Within optB86b-vdW, the zinc indium telluride Zn₅InTe (P4/mmm, no. 123) is found to have an electronic density of states near the Fermi level (within about 0.2 eV) of 0.334 states/eV per atom. Within hybrid DFT (HSE06), Re3SnGe2 (P6/mmm) (on the lattice of Mn3SnGe2) is found to have an electronic density of states near the Fermi level (within about 0.2 eV) of 0.495 states/eV per atom. Within hybrid DFT (HSE06), the tin telluride Sn₂Te (P6₃/mmc, no. 194) (in the Pt₂Te lattice) is found to have an electronic density of states near the Fermi level (within about 0.2 eV) of 0.405 states/eV per atom. intermetallic ZrV₄W (F4̄3m, no. 216) (in the TiV₄W lattice) was studied in hybrid DFT (HSE06), where its electronic density of states near the Fermi level (within about 0.2 eV) equals 1.002 states/eV per atom.